Calculated properties

- Zr2Al4C5 [R-3m, no. 166]: r²SCAN+rVV10 r2SCAN+rVV10 work of adhesion W_ad with Zn(0001) 1.08 J/m^2
- Mo2Ni3P [P4332, no. 212]: r²SCAN+rVV10 r2SCAN+rVV10 work of adhesion W_ad with Zn(0001) 3.17 J/m^2, wetting ratio with the zinc (0001) surface calculated using r2SCAN with the rVV10 van der Waals correction 2.67
- ZrTaN2 [P63/mmc, no. 194], partner: Zn(0001), face: (0 0 1): r²SCAN+rVV10 r2SCAN+rVV10 work of adhesion W_ad with Zn(0001) 2.21 J/m^2, wetting ratio with the zinc (0001) surface calculated using r2SCAN with the rVV10 van der Waals correction 1.85, excess energy per unit area of the interface with zinc (0001) at the r²SCAN+rVV10 level 1.23 J/m^2